DFT results

Within HSE, monoclinic K₃MgCdBiO₆ in C2 is found to have a Cd-site bond length averaged over the 6 nearest neighbours of 2.342 Å.

monoclinic Ba₂CuAgCd₂S₅ in Cm (+2.25% (001) biaxial strain) was studied in r2SCAN+D3(BJ)-ATM, where its ΔE vs. the undeformed cell equals 7.060 meV/atom and its mean in-plane stress (negative in compression) equals 2.097 GPa.

Within r2SCAN+SOC, NbRhPtPd in I-4m2 (on the lattice of NbRhPtCu) is found to have a theoretical band gap E_g of 0.00 eV.

defect chalcopyrite ZnAl₂Te₄ was studied in PET-OMat-S (machine-learned potential), where its average lattice thermal conductivity at room temperature equals 4.909 W/m·K, its in-plane (⊥ c) lattice thermal conductivity at room temperature equals 4.787 W/m·K, its c-axis lattice thermal conductivity at room temperature equals 5.153 W/m·K and its mean phonon thermal conductivity κ_ph at room temperature, excluding phonon-isotope scattering equals 5.048 W/m·K.